Formula, System, Method, Remark, Result
IrCl₃/(CH₃)₂NNH₂ thermal ALD process for Ir on Ir(111), "doses: 10 Pa for 2 s then 100 Pa for 10 s, with 5 s purges", a mean-field microkinetic model on rev-vdW-DF2 (worse than guessing on published processes), "this model missed its lab check; whether it grows is reversed if a metal atom can join or leave the film with one halogen; no growth of Ir, with solid C favoured; that may be false, as this functional puts deposition too far uphill; growth may be false, as a reactant would probably just condense", net growth per cycle (GPC) of Ir at 100 °C 0.00 atoms/nm²
"thermal ALD recipe for IrSi (pulse order: Ir(acetylacetonate)3, SiH₃N(CH₃)₂) on IrSi(011) with Si surface termination (b < a < c cell)", "doses: 10 Pa for 2 s then 100 Pa for 10 s, with 5 s purges, acac: acetylacetonate", a mean-field microkinetic model on rev-vdW-DF2 (worse than guessing on published processes), "this model missed its lab check; growth from the precursor alone may be false; the model has no sink for the precursor's carbon, so any that stays limits growth; no growth of IrSi, with solid SiO2 favoured; that may be false, as this functional puts deposition too far uphill; not yet steady", net growth per cycle (GPC) of Ir at 200 °C 0.011 atoms/nm²; net growth per cycle (GPC) of Si at 200 °C 0.018 atoms/nm²